DFT results

film of orthorhombic OsAs2(010) on tetragonal Si3Ge(210) [diamond structure (310)] by r2SCAN+rVV10 with HSE06 band edges -> Ev(film) - Ev(substrate) -0.755 eV, Ec(film) - Ec(substrate) -0.326 eV
R3m CsGeI3(11-20) on C2/m BaBiO3(111) by r2SCAN+rVV10 with HSE06 band edges -> Ev(film) - Ev(substrate) 0.830 eV, Ec(film) - Ec(substrate) 1.31 eV
film of tetragonal Cu2CdGeTe4(001) on cubic BP(100) by r2SCAN+rVV10 with HSE06 band edges -> Ev(film) - Ev(substrate) 0.525 eV, Ec(film) - Ec(substrate) -0.900 eV
film of tetragonal InPS4(100) on monoclinic Ga2O3(100) by r2SCAN+rVV10 with HSE06 band edges -> Ev(film) - Ev(substrate) 0.639 eV, Ec(film) - Ec(substrate) -0.0625 eV
film of hexagonal ZnO(11-20) on monoclinic AlGa3N4(010) [wurtzite (11-20)] by r2SCAN+rVV10 with HSE06 band edges -> Ev(film) - Ev(substrate) -0.649 eV, Ec(film) - Ec(substrate) -1.86 eV
film of cubic TlBr(110) on cubic BaSnO3(110), lattice match 2 by r2SCAN+rVV10 with HSE06 band edges -> Ev(film) - Ev(substrate) 1.26 eV, Ec(film) - Ec(substrate) 0.529 eV
Pnma Ba3GeO(010) on Ibam Ba2ZnSb2(011) by r2SCAN+rVV10 with HSE06 band edges -> Ev(film) - Ev(substrate) 0.219 eV, Ec(film) - Ec(substrate) 0.184 eV
Fm-3m BaTe(100) on F-43m GaAs(100) by r2SCAN+rVV10 with HSE06 band edges -> Ev(film) - Ev(substrate) -0.917 eV, Ec(film) - Ec(substrate) -0.180 eV